Calculations on KNaW2O6 (space group P4/mmm) with r2SCAN yield a modulus of elasticity in shear of 124 GPa and an E of 314 GPa.

Calculations on HfInBiSe (space group Cmm2) with r²SCAN+rVV10 yield a D$_{calc}$ of 9.65 g/cm3, an E$_{compound}$ − E$_{competing}$ phases of 46 meV atom⁻¹, an E$_{coh}$ per atom of 4.31 eV/atom and a D(E$_{F}$) of 0.22 per eV per atom.

With r²SCAN+rVV10, we obtain for monoclinic Ge$_{2}$Nb$_{2}$O$_{9}$ (space group C2/c) (non-spin-polarized) a formation energy from the elements of -2.41 eV/atom.

Calculations on tetragonal ZnSiN$_{2}$ (space group P4$_{1}$2$_{1}$2) with r2SCAN yield a magnetization M of 0.00 Bohr magnetons per atom.

Calculations on hexagonal BaTa$_{3}$Zn$_{5}$ intermetallic (space group P6mm) with r2SCAN (remark: the magnetic order is undecided) yield a magnetization M of 0.01 Bohr magnetons per atom.

Calculations on orthorhombic Zn$_{2}$OSe (space group Pna2$_{1}$) with r²SCAN+rVV10 yield a formation energy from the elements of -1.17 eV/atom.

With r2SCAN, we obtain for tetragonal iron aluminum boride (Fe$_{5}$AlB$_{2}$) (space group I4/mcm) a formation energy from the elements of -0.16 eV/atom.

With r2SCAN, we obtain for hexagonal titanium tungsten carbide (TiWC$_{2}$) (space group P6$_{3}$/mmc) a compression modulus of 331 GPa.

Calculations on the (110) surface of V2Fe4BeSi (space group P4/mmm) (no spin) with PBEsol yield a surface energy per unit area of 3.76 J/m^2.

Calculations on trigonal MoWBeZnN$_{4}$ (space group P3m1) with HSE06 yield a calculated min. direct gap of 1.32 eV.

Calculations on GaSi3N5 (space group P-6) with r2SCAN yield a D$_{calc}$ of 3.76 g/cm3, an E$_{compound}$ − E$_{competing}$ phases of 215 meV atom⁻¹ and an E$_{coh}$ per atom of 5.46 eV/atom.

Calculations on rhombohedral Mg$_{3}$NBr (space group R3m) with HSE06 yield a calculated band gap E$_{g}$ of 0.00 eV.

With r2SCAN, we obtain for the (10-10) surface of Be5BO5N (space group P3m1) (remark: may be polar) a surface energy per unit area of 1.80 J/m^2.

Calculations on rhombohedral CsGeI$_{3}$ with r2SCAN yield a modulus of elasticity in shear of 7 GPa and an E of 16 GPa.

Calculations on monoclinic potassium lithium oxide (KLiO$_{2}$) (space group C2/m) with r2SCAN yield a modulus of elasticity in shear of 23 GPa and an E of 59 GPa.

Calculations on trigonal calcium zirconium oxide (Ca$_{3}$ZrO$_{5}$) (space group P3) with r2SCAN yield a D$_{calc}$ of 3.91 g/cm3, an E$_{compound}$ − E$_{competing}$ phases of 90 meV atom⁻¹ and an E$_{coh}$ per atom of 6.25 eV/atom.

Calculations on the (431) facet of tetragonal W$_{4}$Tc intermetallic (space group I4/m) with r2SCAN yield an electron work function of 4.35 eV.

Calculations on monoclinic GeRuO$_{4}$ (space group P2$_{1}$/c) with r2SCAN yield a largest atomic magnetic moment of 0.99 μB, a μ_0M_s of 0.00 T and an energy by which FM order is favored over the best competing order of -185.2 meV per magnetic atom.

Calculations on cubic nickel aluminum oxide (Ni$_{2}$AlO$_{4}$) (space group Fd$\bar{3}$m) with r2SCAN yield a calculated band gap E$_{g}$ of 0.00 eV.

With r2SCAN, we obtain for cubic titanium tantalum carbide (TiTa$_{3}$C$_{4}$) (space group Pm$\bar{3}$m) a magnetization M of 0.00 Bohr magnetons per atom.

Calculations on YAu3O6 (space group C2/c) with r2SCAN yield a D$_{calc}$ of 9.18 g/cm3, an E$_{compound}$ − E$_{competing}$ phases of -14 meV atom⁻¹ and an E$_{coh}$ per atom of 4.27 eV/atom.

Calculations on tetragonal calcium carbide (CaC$_{2}$) (space group P4$_{2}$/mnm) with diffusion Monte Carlo on cohesion (with LDA's fixed nodes, against r²SCAN) yield a ΔE$_{coh}$ (DMC − DFT) of -0.06 eV/atom.

Calculations on ZrOs3B2 (space group P6/mmm) with r2SCAN yield a modulus of elasticity in shear of 138 GPa and an E of 359 GPa.

Calculations on orthorhombic TiGeO$_{4}$ (space group Cmmm) with r²SCAN+U yield a modulus of elasticity in shear of 134 GPa and an E of 338 GPa.

With r²SCAN+U, we obtain for hexagonal bismuth magnesium iron oxide (BiMg$_{2}$Fe$_{3}$O$_{9}$) (space group P6$_{3}$22) a modulus of elasticity in shear of 73 GPa and an E of 191 GPa.

Calculations on hexagonal aluminum tin antimonide (AlSn$_{3}$Sb$_{3}$) (space group P6$_{3}$/mmc) with r²SCAN+rVV10 yield a D$_{calc}$ of 6.06 g/cm3, an E$_{compound}$ − E$_{competing}$ phases of 280 meV atom⁻¹, an E$_{coh}$ per atom of 3.01 eV/atom and a D(E$_{F}$) of 0.49 per eV per atom.

Calculations on trigonal Ni$_{3}$NaTe$_{2}$O$_{12}$ (space group P$\bar{3}$) with r2SCAN yield a formation energy from the elements of -1.05 eV/atom.

Calculations on rhombohedral strontium tin nitride (SrSnN$_{2}$) (space group R$\bar{3}$m) with r2SCAN yield a magnetization M of 0.00 Bohr magnetons per atom.

With r²SCAN+rVV10, we obtain for trigonal zinc niobium selenide (Zn$_{2}$Nb$_{2}$Se$_{5}$) (space group P3) a formation energy from the elements of -0.86 eV/atom.

With r2SCAN, we obtain for tetragonal manganese iron boride (MnFe$_{5}$B$_{3}$) (space group P4/mbm) an average volume per atom of 9.3 Å^3/atom.

With r2SCAN, we obtain for tetragonal silver niobium oxide (AgNbO$_{3}$) (space group I4$_{1}$) a D$_{calc}$ of 5.29 g/cm3, an E$_{compound}$ − E$_{competing}$ phases of 143 meV atom⁻¹ and an E$_{coh}$ per atom of 5.52 eV/atom. When AgNbO3 (phase not stated) is measured, the density is 6.8 g/cm³ (theoretical (X-ray) density).

With r²SCAN+U, we obtain for monoclinic manganese indium fluoride (Mn$_{3}$InF$_{9}$) (space group Cm) a magnetization M of 0.00 Bohr magnetons per atom.